| crystal | case | theory | remark | result |
|---|---|---|---|---|
| one F guest atom on free-standing monolayer 1H-WSe$_2$ with a top-and-bottom pair of V_Se (closest possible) | - | transition-state theory on RPBE-D3(0) on r2SCAN+rVV10 geometries | not checked against measurements; bonds of the sheet break open; only between two bound sites, not for getting free; leaving the opening costs more; rough, by a factor of ten or more; no tunnelling | log10 of the rate constant in s⁻¹ for crossing the barrier through the sheet from the landing site at 25 °C -24.1; log10 of the rate constant in s⁻¹ for crossing the barrier through the sheet from the landing site at 400 °C -3.5 |
| single S atom on free-standing single-layer 1H-WSe$_2$ with a monovacancy in the upper Se plane | - | transition-state theory on r2SCAN+rVV10 | not checked against measurements; bonds of the sheet break open; the atom probably desorbs more easily than it passes; rough, by a factor of ten or more; no tunnelling | log10 of the hopping rate through the sheet in s⁻¹ from the landing site of a guest approaching from above, 25 °C -108.6; log10 of the prefactor for crossing the barrier through the sheet in s⁻¹ (from where it lands from above, 25 °C) 13.1; log10 of the hopping rate through the sheet in s⁻¹ from the landing site of a guest approaching from above, 400 °C -40.8; log10 of the prefactor for crossing the barrier through the sheet in s⁻¹ (from where it lands from above, 400 °C) 13.1 |
| one N atom on free-standing 1H-MoS$_2$ monolayer doped with one O on an upper-face S site | - | transition-state theory on RPBE-D3(0) on r2SCAN+rVV10 geometries | not checked against measurements; the atom probably desorbs more easily than it passes; rough, by a factor of ten or more; no tunnelling | log10 of the hopping rate through the sheet in s⁻¹ from the landing site of a guest approaching from above, 25 °C -19.6; log10 of the hopping rate through the sheet in s⁻¹ from the landing site of a guest approaching from above, 400 °C -1.9 |
| one H atom on free-standing monolayer 1H-WSe2 with one Se vacancy in the upper face | - | transition-state theory on r2SCAN+rVV10 | not checked against measurements; the highest hop lies on one face, not in the crossing; rough, by a factor of ten or more; no tunnelling | log10 of the hopping rate through the sheet in s⁻¹ from the landing site of a guest approaching from above, 25 °C -28.1; log10 of the prefactor for crossing the barrier through the sheet in s⁻¹ (from where it lands from above, 25 °C) 13.0; log10 of the hopping rate through the sheet in s⁻¹ from the landing site of a guest approaching from above, 400 °C -5.0; log10 of the prefactor for crossing the barrier through the sheet in s⁻¹ (from where it lands from above, 400 °C) 13.2 |
| one Br atom on free-standing graphene with a divacancy whose 4 rim atoms are replaced by N and O in turn | - | transition-state theory on HSE06-D3(BJ) on r2SCAN+rVV10 geometries | not checked against measurements; bonds of the sheet break open; the atom probably desorbs more easily than it passes; rough, by a factor of ten or more; no tunnelling | log10 of the rate constant in s⁻¹ for crossing the barrier through the sheet from the landing site at 25 °C -43.0; log10 of the rate constant in s⁻¹ for crossing the barrier through the sheet from the landing site at 400 °C -12.8 |
| one Se atom on free-standing graphene with a divacancy rebuilt as three pentagons and three heptagons | - | transition-state theory on HSE06-D3(BJ) on r2SCAN+rVV10 geometries | not checked against measurements; bonds of the sheet break open; the atom probably desorbs more easily than it passes; rough, by a factor of ten or more; no tunnelling | log10 of the rate constant in s⁻¹ for crossing the barrier through the sheet from the landing site at 25 °C -65.8; log10 of the rate constant in s⁻¹ for crossing the barrier through the sheet from the landing site at 400 °C -22.8 |
| single H atom on suspended graphene containing a Stone–Wales defect | - | transition-state theory on RPBE-D3(0) on r2SCAN+rVV10 geometries | not checked against measurements; bonds of the sheet break open; the atom probably desorbs more easily than it passes; rough, by a factor of ten or more; no tunnelling | log10 of the rate constant in s⁻¹ for crossing the barrier through the sheet from the landing site at 25 °C -39.8; log10 of the rate constant in s⁻¹ for crossing the barrier through the sheet from the landing site at 400 °C -10.2 |
| single N atom on free-standing single-layer 1H-WS$_2$ with a monovacancy in the upper S plane | - | transition-state theory on r2SCAN+rVV10 | not checked against measurements; a lower path may be missing; the atom probably desorbs more easily than it passes; rough, by a factor of ten or more; no tunnelling | log10 of the hopping rate through the sheet in s⁻¹ from the landing site of a guest approaching from above, 25 °C -113.3; log10 of the prefactor for crossing the barrier through the sheet in s⁻¹ (from where it lands from above, 25 °C) 13.4; log10 of the hopping rate through the sheet in s⁻¹ from the landing site of a guest approaching from above, 400 °C -42.8; log10 of the prefactor for crossing the barrier through the sheet in s⁻¹ (from where it lands from above, 400 °C) 13.3 |
| one F atom on free-standing graphene with a single C vacancy whose 3 rim atoms are replaced by N | - | transition-state theory on r2SCAN+rVV10 | not checked against measurements; the atom probably desorbs more easily than it passes; rough, by a factor of ten or more; no tunnelling | log10 of the rate constant in s⁻¹ for crossing the barrier through the sheet from the landing site at 25 °C -54.1; decadic log of the Arrhenius prefactor (s⁻¹) for penetration from where it lands at 25 °C 12.3; log10 of the rate constant in s⁻¹ for crossing the barrier through the sheet from the landing site at 400 °C -17.0; decadic log of the Arrhenius prefactor (s⁻¹) for penetration from where it lands at 400 °C 12.5 |
| one H atom on freestanding h-BN monolayer with a Stone–Thrower–Wales defect | faces of the relaxed defect differ, and one is labelled the upper face | transition-state theory on HSE06-D3(BJ) on r2SCAN+rVV10 geometries | not checked against measurements; the atom heals the defect; the atom probably desorbs more easily than it passes; rough, by a factor of ten or more; no tunnelling | log10 of the hopping rate through the sheet in s⁻¹ from the landing site of a guest approaching from above, 25 °C -13.2; log10 of the hopping rate through the sheet in s⁻¹ from the landing site of a guest approaching from above, 400 °C 1.6 |
| one Ne atom on freestanding graphene bearing a divacancy whose 4 pore-rim carbon atoms have been exchanged for N | - | transition-state theory on RPBE-D3(0) on r2SCAN+rVV10 geometries | not checked against measurements; rough, by a factor of ten or more; no tunnelling | log10 of the through-sheet barrier-crossing rate (s⁻¹ per pore, from the gas phase at 1 bar, 25 °C) -49.7; log10 of the through-sheet barrier-crossing rate (s⁻¹ per pore, from the gas phase at 1 bar, 400 °C) -18.7 |